{"formula": "PtPdK4As4", "sg": "C2/m, monoclinic", "xc": "HSE06", "computed band gap [eV]": 1.21}
{"formula": "ZrSc2PbS6", "sg": "C2/m, monoclinic", "xc": "DD-r²SCANH with spin-orbit coupling", "computed band gap [eV]": 2.54}
{"formula": "CuB3O5", "sg": "P212121", "xc": "HSE06", "computed band gap [eV]": 4.01}
{"formula": "La2Pb2O7", "sg": "Fd-3m, cubic", "xc": "r²SCAN", "computed band gap [eV]": 1.41}
{"formula": "Ba6SrCuSn8O24", "sg": "Cmcm", "xc": "r²SCANh", "computed band gap [eV]": 2.24}
{"formula": "GeTe3", "sg": "Pmm2, orthorhombic", "xc": "HSE06", "computed band gap [eV]": 0.00}
{"formula": "AlGe2AsO8", "sg": "C2/c, monoclinic", "xc": "G0W0 with spin-orbit coupling", "computed band gap [eV]": 4.91}
{"formula": "AuLi4", "sg": "I4/m, tetragonal", "xc": "r²SCAN+rVV10", "computed band gap [eV]": 0.00}
{"formula": "WMoO6", "sg": "Pc", "xc": "HSE06", "computed band gap [eV]": 3.08}
{"formula": "CoVSb", "sg": "Pmm2, orthorhombic", "xc": "r²SCAN", "computed band gap [eV]": 0.00}
{"formula": "PaLuO4", "sg": "Pmmn, orthorhombic", "xc": "HSE06", "computed band gap [eV]": 4.50}
{"formula": "IrRuZnBa3O9", "sg": "P-3m1, trigonal", "xc": "HSE06", "computed band gap [eV]": 1.33}
{"formula": "V3Cr2Sc3Co4O16", "sg": "P2_1, monoclinic", "xc": "r²SCAN", "computed band gap [eV]": 0.57}
{"formula": "Ti8RhGa7O28", "sg": "P1, triclinic", "xc": "r²SCAN", "computed band gap [eV]": 2.03}
{"formula": "Ti2RaCs8O9", "sg": "P1, triclinic", "xc": "HSE06", "computed band gap [eV]": 2.96}
{"formula": "WO5C", "sg": "P4/n, tetragonal", "case": "ISPIN = 1", "xc": "r²SCAN+U+rVV10", "computed band gap [eV]": 3.32}
{"formula": "SnMgCuNaS4", "sg": "I-4, tetragonal", "xc": "HSE06+D3", "computed band gap [eV]": 2.17}
{"formula": "Ga3Dy5O12", "sg": "Ia-3d, cubic", "xc": "HSE06", "remark": "4f levels left out", "computed band gap [eV]": 4.95}
{"formula": "cubic double perovskite strontium aluminum tantalate", "xc": "DD-RSH-CAM with spin-orbit coupling", "computed band gap [eV]": 6.48}
{"formula": "Hf3LaN4", "sg": "P6_3/mmc, hexagonal", "xc": "r²SCAN", "computed band gap [eV]": 0.00}
{"formula": "K2SnMo2O8", "sg": "P1", "xc": "HSE06", "computed band gap [eV]": 4.23}
{"formula": "HfLuF7", "sg": "P2_1/c, monoclinic", "xc": "r²SCAN", "computed band gap [eV]": 7.44}
{"formula": "Os2GaAl3", "sg": "C2", "xc": "DD-r²SCANH with spin-orbit coupling", "computed band gap [eV]": 0.76}
{"formula": "SnHf15O10N14", "sg": "P1, triclinic", "xc": "r²SCAN", "computed band gap [eV]": 1.89}